Calculated properties

When Co2InGe2 (space group C2/m) is calculated with DFT-LDA, the near-Fermi-level density of states (DOS, window half-width ≈ 0.4 eV) is 0.467 states/eV per atom.

When La6InAgZn4 (space group I4/mmm) (uniaxial ε_[001] = +2.4%, ε_⊥ = 0) is calculated with HSE06 hybrid DFT, the near-Fermi-level density of states (DOS, window half-width ≈ 0.4 eV) is 0.822 states/eV per atom.

We ran PBEsol+SOC on C14 Be2V and found that its near-Fermi-level density of states (DOS, window half-width ≈ 0.4 eV) is 0.813 states/eV per atom.

When Ti4Bi2Sb5As (space group Amm2) (biaxially strained by -1.2% in the (010) plane) is calculated with HSE06 hybrid DFT, the near-Fermi-level density of states (DOS, window half-width ≈ 0.4 eV) is 0.272 states/eV per atom, the strain energy per atom is 4.017 meV/atom and the average in-plane stress (σ_xx + σ_yy)/2 (tensile > 0) is -2.514 GPa.

When NbTe3Se8 (space group C2/m) is calculated with r2SCAN+D3(BJ), the near-Fermi-level density of states (DOS, window half-width ≈ 0.4 eV) is 0.383 states/eV per atom and the frequency of the highest optical mode at Γ in the computed cell is 224.5 cm⁻¹.

We ran GGA-PBEsol on NiCu2 (space group Cmcm) (remark: doubtful: the average over energy may be far from the value at the Fermi level itself, and can even change the other way) and found that its near-Fermi-level density of states (DOS, window half-width ≈ 0.4 eV) is 0.801 states/eV per atom.

We ran HSE06 hybrid DFT on Sc3Ni2Zn (space group P4/mmm) and found that its near-Fermi-level density of states (DOS, window half-width ≈ 0.4 eV) is 0.507 states/eV per atom and its frequency of the highest optical mode at Γ in the computed cell is 263.9 cm⁻¹.

We ran HSE06 hybrid DFT on NbW4RuC6 (space group P-6m2) and found that its near-Fermi-level density of states (DOS, window half-width ≈ 0.4 eV) is 0.251 states/eV per atom.